Computed values

Task: estimate the HSE06 ΔSCF on r2SCAN geometries result for F on S's site next to O on S's site in 2H-MoS2 (P63/mmc) (2H polytype, at the measured lattice, charge +1, atom: Mo with 1 O at 2.04 Å, 1 F at 2.22 Å and 4 S at 2.38 Å, 2.0 Å from the defect) (remark: such values missed their lab check, which had only other elements).
Answer: Mo 3d XPS chemical shift relative to the defect-free host 1.01 eV